Compound; Space group; System; Theory; Calculated band gap [eV]
Mg2Cd3Se2Te3; Imm2; -; HSE06; 1.89
half-Heusler HfRhAs; F-43m; -; HSE06; 1.10
Ta4N5(1 0 0) surface; I4/m; 6.8 Å thick layer; r2SCAN; 0.00
Ti6CuGa2(10-10) surface; P-62m; 18.8 Å thick layer; HSE06; 0.00
YNb2B6; -; (10-10)-oriented film, ~14 Å thick ({11-20} of the parent hexagonal lattice), outermost Nb replaced by V; HISS; 0.00
ScGeTe(1 0 0) surface; P4/nmm; 17.2 Å thick layer; r2SCAN+SOC; 0.00
SrCuGa2Al(1 0 0) surface; I-4m2; 6.3 Å thick layer; r2SCAN; 0.00
In2Sn2BiSb; P-4m2; -; HSE06; 0.00
Ba2SrMg; P4/mmm; -; HSE06; 0.00
ordered Cd0.8Zn0.2S0.8Te0.2(11-20) surface; R3m; 4.1 Å thick layer; HSE06; 3.12
CsMo3Te3; -; (10-10) film, about 9 Å thick, with Na for the outermost Cs; r2SCAN; 0.00
ordered LiMg0.5Cd1.5ScTe4; C2; -; HSE06; 2.58